Computed values

Task: estimate the PET-OMat-S (machine-learned potential) result for Mn replacing Mg (MnMg) in Ca₂MgAg₄Al₃ [P4̄m2, No. 115] (1 in 4).
Answer: substitution energy E_sub 0.9 eV

Task: estimate the MACE-MPA-0 (machine-learned potential) result for Cl replacing Te (ClTe) (next to 2 Pb and 4 Sn) in PbSn₃Te₄ [Cmmm, No. 65] (1 in 16).
Answer: substitution energy E_sub -0.8 eV

Task: estimate the r²SCAN+D3(BJ)-ATM+SOC result for vanadium replacing Mo in TiMoAlN [P6₃mc, No. 186] (1 in 8).
Answer: substitution energy E_sub -1.3 eV

Task: estimate the SevenNet-l3i5 (machine-learned potential) result for Ti substituting for Y in KYIn2Cl6 [R3] (1 in 4).
Answer: substitution energy E_sub 2.9 eV

Q: What does rVV10 give for Sr replacing Ba (SrBa) in BaH₅O₃Cl [P4/nmm, No. 129] (1 in 4)?
A: The substitution energy E_sub is 0.2 eV.

Task: estimate the HSE06 hybrid DFT result for Sb substituting for Sn (site 2 of 4) in Sn2GeSi2 [P1] (1 in 12) (remark: doubtful: it includes the strain energy of another functional's geometry).
Answer: substitution energy E_sub 0.7 eV

Q: What does r²SCAN+D3(BJ) give for Sr substituting for Ca in Ca2RhIn3 [R-3m] (1 in 8)?
A: The substitution energy E_sub is 0.2 eV.

Task: estimate the PET-OMat-S (machine-learned potential) result for a Bi-on-Ir substitution in CuAu-type NbIr (substituted fraction x = 1/16).
Answer: substitution energy E_sub 2.2 eV